[HSE06] interstitial C near SiO2 on the (0001) and (000-1) faces of 4H-SiC, 2.2 Å into the amorphous SiO2 from interface 2, the C face, (000-1), of 4H-SiC against SiO2, bonded to 2 O + 1 Si at charge +2, bonded to 1 O + 2 Si at charge -2, Fermi level at the VBM of 4H-SiC, against graphite (remark: one site in one model; not checked against measurements): E_form(q = +2) = 2.98 eV, E_form(q = -1) = 7.48 eV, E_form(q = -2) = 11.63 eV
[PBEsol ΔSCF on r2SCAN+rVV10 geometries] distorted cubic TaN(100) without adsorbates, C atom (in C6H15NSi; bonded to 3 H and C; one of 4 alike) of reacted SiH3(NiPr2) (split into C6H16NSi (on N and Ta) and H (on Ta)), adsorbed at a surface density of 0.65 × 10¹⁴ per cm² (remark: not checked against measurements; the thin slab distorts; the surface is metastable, as it has a lower form; the slab is probably too thin, so it may be 0.4 eV off; other products may be lower; the hole is probably overscreened in this small cell): C 1s CLS (reference: C bonded to 3 H and C in SiH3(NiPr2) gas, adsorbate-free surface WF added) = -1.20 eV
[LAK on r2SCAN geometries] amorphous InGaZnO4 of low density (5.24 g/cm³), O atom (neighbours Ga at 1.92 Å (which has 4 O), In at 2.16 Å (4 O), In at 2.37 Å (6 O), Zn at 2.37 Å (4 O); 2.19 Å from the defect) at an O vacancy (charge +2; the missing O was bonded to 1 In and 2 Ga; nearest metals Ga at 1.9 Å, Ga at 2.0 Å, In at 2.6 Å, In at 3.0 Å and Zn at 3.5 Å) (remark: such values missed their lab check; a learned potential made the glass): ¹⁷O C_Q = -3.78 MHz, asymmetry parameter η of the electric field gradient tensor = 0.46
[PBEsol on r2SCAN geometries] BN [No. 216], Al substituting for B at an intrinsic stacking fault (ISF) on (111), charge state 0 (remark: not checked against measurements): E_seg at the site nearest the fault plane, negative for binding = -0.311 eV
[r2SCAN on r2SCAN+rVV10 geometries] am-Al2O3 with a surface F concentration of 7.2 at./nm², surface O atom (bonded to Al, and to B of the adsorbate; 0.3 Å above the adsorbate-free surface's top heavy atom) beside reacted BCl3 (split into BCl2 (on O) and Cl (on Al)), adsorbed at a surface density of 0.90 × 10¹⁴ per cm² (remark: one small patch, and a learned potential made the glass; the surface is metastable, as it has a lower form; other products may be lower): ground-state QTAIM charge of O = -1.60 e, O Bader charge (core-hole state, incl. hole charge) = -0.90 e
[rev-vdW-DF2] TS geometry for migration of atomic carbon into Ru(0001), C coverage 1.7 atoms/nm², between the most stable surface site and the most stable subsurface site up to 2.15 Å deep: maximum relaxation distance of any host atom = 0.32 angstrom, elastic strain energy stored in the host lattice = 1.34 eV
[rev-vdW-DF2] CHCNH2 adsorbed on Co(0001) (remark: this method missed its lab check): adsorption energy, with more negative values meaning stronger binding = -3.13 eV, E_f [CH4(g)/NH3(g)/H2(g) reference] = 1.97 eV
[B2GP-PLYP-D3(BJ)//ωB97X-D3(BJ)] gas-phase ion-pair dissociation e⁻ + PtI3 → PtI2⁺ + I⁻ + e⁻ (remark: not checked against measurements): thermodynamic threshold energy at 0 K = 7.77 eV
[r2SCAN] Si dangling bond (backed by two Ge and one O) with added H near the interface of HfO2/SiO2 on Si0.75Ge0.25(001) strained to Si, in Si0.75Ge0.25, 0.4 Å from interface 4 (lower (001) face of Si0.75Ge0.25, against SiO2) (remark: one site in one model; shallow levels aren't counted; a lower structure may be missing): sole stable charge state within the Si0.75Ge0.25 band gap = 0.00 e
[optB88-vdW//rev-vdW-DF2] elementary step SiCl2I2* → SiClI2* + Cl* on the Ru/Si-terminated (110) surface of RuSi in the CsCl structure type (remark: the same calculation in rev-vdW-DF2 missed its lab check; the path may rise further; it probably has a faster way to split; only an estimate, as no saddle converged; further bonds break past the saddle): activation barrier relative to the adsorbed reactant = 0.09 eV, TS energy vs. gas-phase reactant = -1.00 eV
[scalar-relativistic r2SCAN] an isolated pair of neutral Ne and Ni atoms, lowest electronic state found, relative to the separate atoms (remark: not checked against measurements): potential energy of interaction with the atoms 0.15 Å apart = 9541.6 eV, potential energy of interaction with the atoms 0.2 Å apart = 5417.4 eV, potential energy of interaction with the atoms 0.25 Å apart = 3403.1 eV, potential energy of interaction with the atoms 0.3 Å apart = 2300.0 eV, potential energy of interaction with the atoms 0.35 Å apart = 1553.5 eV, potential energy of interaction with the atoms 0.4 Å apart = 1062.8 eV
[HSE06] AlN, nitrogen-site silicon (SiN), lowest-energy structure taken separately for each charge (remark: not checked against measurements): min eig(Pij), elastic dipole tensor, q = +1, EF − E_VBM = 0 (positive for expansion) = 16.8 eV, intermediate principal value of the force dipole tensor (elastic dipole, positive for dilation of the crystal) in the +1 charge state, EF at the valence band top = 22.8 eV, highest elastic dipole principal value for the defect with charge +1, Fermi level at the top of the valence band (expansion positive) = 24.9 eV
[ωB97M-V//ωB97X-D3(BJ)] gaseous RuF(CO), name: carbonylfluororuthenium (remark: not checked against measurements; a ground state's spin is unsure): adiabatic ionization energy = 8.57 eV
[rev-vdW-DF2] W(110) (clean surface), ordered monolayer of the alkyne C14H26 (R-C≡CH → RCC* + ½ H2, R = dodecyl), Γ = 4.04 molecules nm⁻², 2/cell (remark: this kind of calculation missed its lab check; such tilts were far too large): average inclination of the tails to the substrate normal = 42.5 °
[optB88-vdW//rev-vdW-DF2] dissociation step *Pt(CH3)3 → *Pt(CH3)2 + *CH3 on the (111) facet of Pt (remark: the same calculation in rev-vdW-DF2 missed its lab check): activation barrier relative to the adsorbed reactant = 0.71 eV
[G₀W₀@r2SCAN + r2SCAN relaxation energies] baddeleyite (ZrO2), oxygen-site silicon (SiO), Wyckoff position 4e, coordinated by 3 Zr and 1 O at an average distance of 2.21 Å (remark: an unsure finite-size correction; the host's gap may be too narrow; not converged with the cell's size; not checked against measurements): (6+/4+) transition level above the valence band = 2.85 eV, (4+/2+) transition level above the valence band = 3.43 eV